Computed values

PET-OMAD-S+D3(BJ) (machine-learned potential) gives CdHfN<sub>2</sub> (P3m1, trigonal) (remark: without LO-TO splitting) a highest optical phonon frequency at Γ of 680 cm⁻¹.
HSE03 gives W<sub>3</sub>Pt<sub>2</sub>Ni (P4/mmm, tetragonal) (remark: without LO-TO splitting) a highest optical phonon frequency at Γ of 223 cm⁻¹.
LDA gives ordered Al<sub>0.5</sub>Ga<sub>0.5</sub> (Cmcm, orthorhombic) (same cell size and shape as AlSb) (remark: without LO-TO splitting) a highest optical phonon frequency at Γ of 177 cm⁻¹.
PBEsol predicts that MgTaRuAu (F-43m) (remark: without LO-TO splitting) has a highest optical phonon frequency at Γ of 292 cm⁻¹.
MACE-MPA-0 (machine-learned potential) gives TiMoAs (P-62m, hexagonal) (remark: without LO-TO splitting) a highest optical phonon frequency at Γ of 291 cm⁻¹.
PET-MAD-S 1.6 (machine-learned potential) gives Al<sub>8</sub>Ge (I4/mmm, tetragonal) (remark: without LO-TO splitting) a highest optical phonon frequency at Γ of 285 cm⁻¹.
GAM predicts that LiGeBiSe<sub>3</sub> (P3m1, trigonal) (remark: without LO-TO splitting) has a highest optical phonon frequency at Γ of 244 cm⁻¹.
PBEsol predicts that TaCoSi (Cmcm, orthorhombic) (remark: without LO-TO splitting) has a highest optical phonon frequency at Γ of 488 cm⁻¹.